{"compound": "polar orthorhombic Hf0.5Zr0.5O2 with Ce substituting for 6.25% of the cations", "system": "(001)-oriented film at +2% epitaxial strain, biaxial, one Hf15Zr15Ce2O64 special quasirandom structure, uniform switching through the t-phase", "method": "r²SCAN+rVV10", "remark": "this method missed its lab check; the tetragonal structure is no minimum here, so the path may pass by others; real films switch at far lower fields", "intrinsic coercive field from the path's steepest slope (forward) [MV/cm]": 10.3, "intrinsic coercive field from the path's steepest slope (backward) [MV/cm]": 11.1}
{"compound": "polar orthorhombic ZrO2 with Ge substituting for 6.25% of the cations", "system": "(111) film, 0% biaxial strain, Zr30Ge2O64 SQS cell, homogeneous polarization switching with polar and spacer layers interchanged", "method": "r²SCAN", "remark": "the same calculation in r2SCAN+rVV10 missed its lab check; real films switch at far lower fields", "intrinsic coercive field from the path's steepest slope (forward) [MV/cm]": 5.9, "intrinsic coercive field from the path's steepest slope (backward) [MV/cm]": 5.9}
{"compound": "Zr-doped Pca21 HfO2, 75% of cation sites, with (100)-layered dopants occupying adjacent cation planes in sequence", "system": "zero stress, Zr24Hf8O64 supercell, homogeneous switching via Pbcm with O atoms crossing the cation planes", "method": "GGA-PBEsol", "remark": "the same calculation in r2SCAN+rVV10 missed its lab check; real films switch at far lower fields", "intrinsic coercive field from the path's steepest slope (forward) [MV/cm]": 15.2, "intrinsic coercive field from the path's steepest slope (backward) [MV/cm]": 15.2}
{"compound": "Y-doped wurtzite Al0.83Sc0.17N with Y on 2.08% of cation sites", "system": "zero stress, single Al39Sc8YN48 SQS, homogeneous polarization switching via the nonpolar h-BN-like phase", "method": "LDA", "remark": "the same calculation in r2SCAN+rVV10 missed its lab check; real films switch at far lower fields", "intrinsic coercive field from the path's steepest slope (forward) [MV/cm]": 16.8, "intrinsic coercive field from the path's steepest slope (backward) [MV/cm]": 17.1}
{"compound": "polar orthorhombic (Pca21) HfO2 with Pb on 9.38% of the cation sites and compensating vacancies on 4.69% of the O sites", "system": "stress-free, one quasi-random Hf29Pb3O61 cell, uniform polarization reversal with the polar and spacer layers swapping roles", "method": "r²SCAN+rVV10", "remark": "this method missed its lab check; real films switch at far lower fields", "intrinsic coercive field from the path's steepest slope (forward) [MV/cm]": 10.0, "intrinsic coercive field from the path's steepest slope (backward) [MV/cm]": 5.2}
{"compound": "wurtzite ZnO with 4.17% uncompensated vacancies on the oxygen sublattice", "system": "stress-free Zn48O46 supercell, coherent polarization reversal via the layered hexagonal structure", "method": "LDA", "remark": "the same calculation in r2SCAN+rVV10 missed its lab check; real films switch at far lower fields", "intrinsic coercive field from the path's steepest slope (forward) [MV/cm]": 20.4, "intrinsic coercive field from the path's steepest slope (backward) [MV/cm]": 20.7}
{"compound": "polar orthorhombic Hf0.5Zr0.5O2 with Sn substituting for 12.5% of the cations", "system": "zero stress, single Hf14Zr14Sn4O64 SQS, homogeneous polarization switching via Pbcm, O ions crossing the cation planes", "method": "LDA", "remark": "the same calculation in r2SCAN+rVV10 missed its lab check; real films switch at far lower fields", "intrinsic coercive field from the path's steepest slope (forward) [MV/cm]": 15.4, "intrinsic coercive field from the path's steepest slope (backward) [MV/cm]": 15.5}
{"compound": "Ce-doped o-HfO2 (Pca2₁) at 12.5% cation substitution with clustered dopants", "system": "zero stress, Hf28Ce4O64 supercell, homogeneous switching via Pbcm with O atoms crossing the cation planes", "method": "r²SCAN+rVV10", "remark": "this method missed its lab check; real films switch at far lower fields", "intrinsic coercive field from the path's steepest slope (forward) [MV/cm]": 17.7, "intrinsic coercive field from the path's steepest slope (backward) [MV/cm]": 17.8}